First-principles data

SrAgBi (P63/mmc) by DFT (r2SCAN) → *OOH adsorption energy ΔE from r2SCAN 2.00 eV